DFT results

Task: estimate the DFT-PBEsol result for Cd$_2$CuC$_{10}$N$_4$O$_8$H$_{14}$Cl$_4$ (P$\bar{1}$).
Answer: formation energy -0.63 eV per atom

Task: estimate the MS-PBEl result for LiNi$_5$ (P$\bar{6}$2m) (remark: doubtful: it includes the strain energy of another functional's geometry).
Answer: formation energy 0.06 eV per atom

Q: What does DFT-HSE06 give for S$_2$SnSr (Pmc2$_1$) (remark: doubtful: it includes the strain energy of another functional's geometry)?
A: The formation energy is -1.37 eV per atom.

Task: estimate the DFT-r2SCAN result for Ca$_2$SnO$_4$ (dicalcium stannate) (Fddd).
Answer: formation energy -2.59 eV per atom

Q: What does PET-OMAD-S (machine-learned potential) give for Ag$_4$BaCaGe$_2$S$_8$ (P222)?
A: The formation energy is -0.75 eV per atom.

Task: estimate the HSE06+D3(BJ) result for C8H18N2Se4 (C2/m) (remark: doubtful: it includes the strain energy of another functional's geometry).
Answer: formation energy -0.07 eV per atom

Task: estimate the vdW-DF result for CsMg2Pb2As3 (Pmmm) (remark: doubtful: it includes the strain energy of another functional's geometry).
Answer: formation energy -0.34 eV per atom

Q: What does PET-OMat-S (machine-learned potential) give for CsNa2SbSe4 (I-42m)?
A: The formation energy is -0.80 eV per atom.